rMS-RPBEl gives Ag1 Ir1 Ti2 (space group P4/mmm, #123) a density of states within about 0.2 eV of the Fermi energy of 0.865 states/eV per atom and a mean carrier speed at the Fermi energy of 2.943 10⁵ m/s.
DFT-HSE06 gives C1 Ge1 Si1 (space group P3m1, #156) (at 3 GPa) a density of states within about 0.2 eV of the Fermi energy of 0.145 states/eV per atom.
DFT-r2SCAN predicts that Pt1 Ru1 W2 (space group Amm2, #38) has a density of states within about 0.2 eV of the Fermi energy of 0.812 states/eV per atom.
MS2 predicts that titanium monosilicide (space group P6$_{3}$/mmc, #194) has a density of states within about 0.2 eV of the Fermi energy of 0.546 states/eV per atom and a mean carrier speed at the Fermi energy of 5.162 10⁵ m/s.
WC predicts that Ir1 Mg1 Ni1 Sc1 (space group F-43m, #216) (on the lattice of MgScIrRh) has a density of states within about 0.2 eV of the Fermi energy of 0.394 states/eV per atom, a mean carrier speed at the Fermi energy of 4.151 10⁵ m/s and a highest spin magnetic moment among all atomic sites of 0.000 Bohr magnetons.
DFT (LDA) gives Mo3 Pt2 Rh1 (space group P4/mmm, #123) (on the lattice of Ta3RhPt2) a density of states within about 0.2 eV of the Fermi energy of 0.945 states/eV per atom.
PBEsol+U gives Ag5 Cd1 (space group F-43m, #216) a density of states within about 0.2 eV of the Fermi energy of 0.353 states/eV per atom.
DFT-HSE06 gives Ga1 O2 V1 (space group R-3m, #166) (remark: doubtful: the cells may be in different spin or electronic states, so their differences needn't come from the stated change) a density of states within about 0.2 eV of the Fermi energy of 0.402 states/eV per atom and a mean carrier speed at the Fermi energy of 4.044 10⁵ m/s.
DFT-PBEsol predicts that TiPd2 (space group I4/mmm) (-3% uniaxial strain along [001], other dimensions held) has a density of states within about 0.2 eV of the Fermi energy of 0.680 states/eV per atom, a mean carrier speed at the Fermi energy of 3.274 10⁵ m/s, a strain energy E$_{s}$ of 11.75 meV/atom and a uniaxial stress (tension positive) of -8.959 GPa.
DFT-r2SCAN predicts that In1 Ni1 Sn1 (space group I4/mmm, #139) (on the lattice of NiAuSn) has a density of states within about 0.2 eV of the Fermi energy of 0.315 states/eV per atom.
r2SCAN+SOC gives Au1 Cd1 Ni1 Sr1 (space group R3m, #160) (+1.5% biaxial strain in the (11-20) plane) a density of states within about 0.2 eV of the Fermi energy of 0.449 states/eV per atom and a mean carrier speed at the Fermi energy of 5.319 10⁵ m/s.
WC predicts that CuAl4 (space group P-6m2) has a density of states within about 0.2 eV of the Fermi energy of 0.415 states/eV per atom.
MS-PBEl gives Sn2 Y1 Zn1 (space group I4/mmm, #139) a density of states within about 0.2 eV of the Fermi energy of 0.381 states/eV per atom and a mean carrier speed at the Fermi energy of 8.591 10⁵ m/s.
PBEsol+SOC gives Cu1 Fe1 S1 (space group P4/nmm, #129) a density of states within about 0.2 eV of the Fermi energy of 0.418 states/eV per atom.
PBEsol+SOC gives Al3 Ba1 Si1 (space group I4mm, #107) a density of states within about 0.2 eV of the Fermi energy of 0.371 states/eV per atom.
r2SCAN+SOC predicts that Ru3 Zn1 (space group P-6m2, #187) (+2% biaxial strain in the (10-10) plane) has a density of states within about 0.2 eV of the Fermi energy of 0.580 states/eV per atom and a mean carrier speed at the Fermi energy of 5.022 10⁵ m/s.
DFT-r2SCAN predicts that L12 ZrPt3 (space group Pm-3m) (-0.75% biaxial strain in the (001) plane) has a density of states within about 0.2 eV of the Fermi energy of 0.144 states/eV per atom, a strain energy E$_{s}$ of 2.150 meV/atom and an average in-plane normal stress (+ tensile, − compressive) of -2.867 GPa.
rMS-RPBEl gives Ta5 W1 (space group Cmmm, #65) a density of states within about 0.2 eV of the Fermi energy of 1.110 states/eV per atom.
PBEsol+SOC predicts that Ga1 Re3 (space group Fm-3m, #225) has a density of states within about 0.2 eV of the Fermi energy of 0.859 states/eV per atom.
r2SCAN+SOC predicts that A15 V$_{3}$Pt (-0.75% uniaxial strain along [110]) has a density of states within about 0.2 eV of the Fermi energy of 1.307 states/eV per atom, a strain energy E$_{s}$ of 0.633 meV/atom and a uniaxial stress (tension positive) of -2.041 GPa.
TPSS predicts that Li1 Na1 Se2 (space group P-6m2, #187) has a density of states within about 0.2 eV of the Fermi energy of 0.247 states/eV per atom and a mean carrier speed at the Fermi energy of 3.264 10⁵ m/s.
DFT-PBEsol gives AlB2-type titanium diboride a density of states within about 0.2 eV of the Fermi energy of 0.129 states/eV per atom.
MS-PBEl predicts that La4 S2 Se1 Si1 (space group P2/m, #10) has a density of states within about 0.2 eV of the Fermi energy of 0.401 states/eV per atom.
MS1 predicts that Ti6MoSn (space group Pm-3) has a density of states within about 0.2 eV of the Fermi energy of 1.763 states/eV per atom.
DFT (LDA) gives Ni1 V4 (space group C2/m, #12) (on the lattice of V4Rh) a density of states within about 0.2 eV of the Fermi energy of 1.413 states/eV per atom.
DFT-HSE06 gives Ru3RhAl4 (space group Cmmm) a density of states within about 0.2 eV of the Fermi energy of 0.319 states/eV per atom.
DFT-PBEsol gives Cu2 La1 Zn2 (space group I4/mmm, #139) (+3% biaxial strain in the (110) plane) a density of states within about 0.2 eV of the Fermi energy of 0.609 states/eV per atom, a strain energy E$_{s}$ of 4.679 meV/atom and an average in-plane normal stress (+ tensile, − compressive) of 1.644 GPa.
DFT-r2SCAN gives Pt3 Rh1 (space group P4/mmm, #123) (remark: doubtful) a density of states within about 0.2 eV of the Fermi energy of 1.771 states/eV per atom.
LAK gives Hf3Ir2Cu (space group P4/mmm) a density of states within about 0.2 eV of the Fermi energy of 0.593 states/eV per atom.
DFT (LDA) predicts that T′-lanthanum copper oxide (+3% biaxial strain in the (110) plane) has a density of states within about 0.2 eV of the Fermi energy of 0.147 states/eV per atom, a strain energy E$_{s}$ of 22.23 meV/atom and an average in-plane normal stress (+ tensile, − compressive) of 8.244 GPa.
DFT-HSE06 predicts that Ge1 Pb1 Te4 (space group I422, #97) (+0.5% biaxial strain in the (001) plane) has a density of states within about 0.2 eV of the Fermi energy of 0.085 states/eV per atom, a strain energy E$_{s}$ of 0.433 meV/atom and an average in-plane normal stress (+ tensile, − compressive) of 0.459 GPa.
DFT-r2SCAN predicts that As2 Mo1 Ta1 (space group Imm2, #44) (+2% biaxial strain in the (100) plane, other dimensions held) has a density of states within about 0.2 eV of the Fermi energy of 0.357 states/eV per atom, a mean carrier speed at the Fermi energy of 4.612 10⁵ m/s, an orientationally averaged unscreened plasma frequency of 3.498 eV, a directionally averaged resistivity–mean free path product of 19.90 10⁻¹⁶ Ω m², a strain energy E$_{s}$ of 17.02 meV/atom and an average in-plane normal stress (+ tensile, − compressive) of 7.777 GPa.